crystal & symmetry & functional & wavelength (dip in reflectance) [nm] & reflectance (dip in reflectance) [%] \\
\hline
Y$_4$AuC$_2$Sb & P-6m2 & r2SCAN & 700 & 43 \\
Sr-La-Mg compound SrLaMg$_2$ & Fm-3m & r2SCAN & 460 & 41 \\
Ta-Co-Ir compound TaCo$_4$Ir & F-43m & r2SCAN & 600 & 51 \\
anti-ThCr2Si2-type La$_2$BiO$_2$ & - & r2SCAN & 580 & 9 \\
ZrPdAu4 & C2/m & r2SCAN & 520 & 48 \\
PdSbTe & P213 & r2SCAN & 570 & 49 \\
V-Mo-Al compound V$_2$MoAl & P4/mmm & r2SCAN & 690 & 54 \\
Ca3PtAl3Si2 & P-62m & r2SCAN & 450 & 42 \\
Sc-Pt-Zn compound ScPtZn$_4$ & P6/mmm & r2SCAN & 400 & 39 \\
Sc-Ga compound Sc$_3$Ga$_4$ & I4/mmm & r2SCAN & 520 & 44 \\
Nb$_2$SnC MAX phase & P6$_3$/mmc & r2SCAN & 530 & 44 \\
Y$_3$ZnC$_3$ (yttrium zinc carbide) & Pmma & r²SCAN+rVV10 & 520 & 28 \\
Hf2GaN & P63/mmc & r2SCAN & 600 & 50 \\
Sr$_3$Ni$_4$Sb$_4$ (strontium nickel antimonide) & I-43m & r2SCAN & 600 & 40 \\
BaPt2Zn2 & I4/mmm & r2SCAN & 430 & 45 \\
Y-Pd-Au-Al compound Y$_2$PdAu$_3$Al$_4$ & P-4m2 & r2SCAN & 510 & 42 \\
BaPtSnSi$_2$ (barium platinum tin silicide) & I4mm & r2SCAN & 660 & 46 \\
Sr-Ni-Sn compound SrNiSn$_3$ & Cmmm & r2SCAN & 400 & 47 \\
Co-Ga-Al compound CoGaAl$_2$ & Cmcm & r2SCAN & 570 & 52 \\
Ca-Rh-Bi compound CaRhBi & Pnma & r2SCAN & 590 & 34 \\
Sr$_3$Sn$_2$N$_2$ (strontium tin nitride) & P2$_1$/m & r²SCAN+rVV10 & 510 & 29 \\
V-Fe-Rh compound VFe$_6$Rh & P4/mmm & r2SCAN & 420 & 55 \\
Ba2Au3SnGe4 & P-4m2 & r2SCAN & 740 & 52 \\
K$_4$P$_3$ (potassium phosphide) & Cmcm & r²SCAN+rVV10 & 600 & 12 \\